Crystal & Symmetry & Case & Theory & Remark & Result \\
\hline
BeZn2Se2Te & P3m1 & +2.25% biaxial strain in the (10-10) plane & GLLB-SC & - & hole mass (harmonic mean over directions) 0.322 m_e \\
cubic perovskite strontium metasilicate & - & - & WC & doubtful & hole mass (harmonic mean over directions) 0.869 m_e \\
PbHg$_{3}$SSe$_{3}$ & P3m1 & - & DFT (r2SCAN) & - & hole mass (harmonic mean over directions) 0.335 m_e \\
SiP$_{2}$O$_{6}$F$_{2}$ & P-3 & - & DFT-LDA & doubtful & hole mass (harmonic mean over directions) 2.551 m_e \\
BiN$_{2}$F$_{5}$ & Immm & - & rev-vdW-DF2 & doubtful & hole mass (harmonic mean over directions) 6.646 m_e \\
CsK$_{2}$InBr$_{4}$ & I4/mmm & under 1 GPa pressure & GLLB-SC & - & hole mass (harmonic mean over directions) 0.500 m_e \\
Sc4SSeTe4 & Cm & - & DFT-LDA & - & hole mass (harmonic mean over directions) 0.259 m_e \\
BaGe$_{3}$Te$_{4}$ & Pm & -0.75% (100) biaxial strain & GLLB-SC & - & hole mass (harmonic mean over directions) 0.368 m_e \\
ZrTi$_{2}$Pt$_{3}$Si$_{3}$ & P3m1 & +2% (0001) biaxial strain & DFT (r2SCAN) & - & hole mass (harmonic mean over directions) 0.600 m_e; energy relative to the unstrained cell 13.27 meV/atom; mean in-plane stress, positive in tension 6.019 GPa \\
AgNCO & Cm & - & LDA+U & - & hole mass (harmonic mean over directions) 1.620 m_e \\
InLiO$_{2}$ & P6$_{3}$/mmc & with the lattice vectors of YLiO$_{2}$ & AM05 & doubtful & hole mass (harmonic mean over directions) 2.173 m_e \\
Ga$_{4}$AlAs$_{5}$ & I-4 & (001) biaxial strain, ε$_{∥}$ = +1.5%, ε$_{⊥}$ = 0 & DFT (r2SCAN) & - & hole mass (harmonic mean over directions) 0.141 m_e; energy relative to the unstrained cell 4.964 meV/atom; mean in-plane stress, positive in tension 2.373 GPa \\
aluminum selenide & I4$_{1}$md & - & r2SCAN+D3(BJ) & - & hole mass (harmonic mean over directions) 0.590 m_e \\
La2YIn3S6 & C2/m & - & MVS & - & hole mass (harmonic mean over directions) 0.375 m_e \\
SnGe2SiSe8 & P-4 & - & WC & doubtful & hole mass (harmonic mean over directions) 0.501 m_e \\
Li$_{2}$FeAlO$_{4}$ & Pmn2$_{1}$ & - & rSCAN & doubtful & hole mass (harmonic mean over directions) 3.506 m_e \\
ordered K0.25Rb0.75LiTe & I4mm & -1.5% biaxial (001) strain at constant perpendicular cell length & HISS & doubtful & hole mass (harmonic mean over directions) 0.762 m_e \\
SrBiCuS$_{2}$Se & Cmcm & - & DFT (r2SCAN) & doubtful & hole mass (harmonic mean over directions) 1.925 m_e \\
gallium tantalate & P1 & - & DFT (r2SCAN) & doubtful & hole mass (harmonic mean over directions) 3.536 m_e \\
LiAlS2 & R-3m & - & DFT (r2SCAN) & doubtful & hole mass (harmonic mean over directions) 0.801 m_e \\
Cd$_{2}$Ge$_{3}$O$_{8}$ & C2/m & ε_[100] = -1.2%, uniaxial & DFT (r2SCAN) & doubtful & hole mass (harmonic mean over directions) 1.845 m_e \\
La$_{4}$SnPbO$_{10}$ & P2/m & +4.5% axial strain along [010] at fixed cross-section & DFT-LDA & - & hole mass (harmonic mean over directions) 1.035 m_e \\
Sn$_{6}$H$_{18}$F$_{2}$N$_{2}$Pd & C2/m & - & r2SCAN+rVV10 & doubtful & hole mass (harmonic mean over directions) 6.995 m_e \\
Cd$_{3}$BeSe$_{4}$ & R3m & - & SCAN & - & hole mass (harmonic mean over directions) 0.286 m_e \\